Simulation summary

Si₂SnC in P31m; DFT-r2SCAN; enthalpy of formation: 0.3 eV atom⁻¹
CsKSnCl₆ (cesium potassium tin chloride) in F-43m, (1 1 0) slab, thickness t = 3.7 Å; MACE-MPA-0 (machine-learned potential); surface energy σ: 0.1 J/m^2
GeSiO4 in P21/c, (010) surface, 8.7 Å film; HSE06@PBE; calculated band gap Eg: 4.6 eV
NbVAsP in Imm2, (100) surface, 6.6 Å film; DFT-PBE; E_vac − EF: 4.6 eV
TaMo, (010) film, about 14 Å thick ({110} on the underlying cubic axes); DFT-PBEsol; unit cell dimension a: 3.197 Å; unit-cell parameter b: 4.436 Å; mean nearest-neighbour distance: 2.718 Å; thickness between the outermost atoms: 11.53 Å
NbSiC₂ in R3m, Cuᵢ× defect, 28 atoms per supercell; AM05; average DOS within approximately ±0.4 eV of the Fermi level: 0.357 states/eV per atom
indium monosulfide(0 1 0) surface in Pnnm, thickness t = 16.0 Å; MACE-MPA-0 (machine-learned potential); surface energy σ: 0.6 J/m^2
HfV₃ intermetallic in Cmmm, (0 1 0) slab, thickness t = 9.2 Å; PET-OMAD-S (machine-learned potential); surface energy σ: 1.7 J/m^2